According to HSE06 hybrid DFT, substitutional phosphorus on the sulfur site (P_S) in galena (PbS) has a nearest-neighbour P–Pb distance, charge state -1 of 2.86 Å and an off-center distance of the P dopant, charge state -1 of 0.01 Å.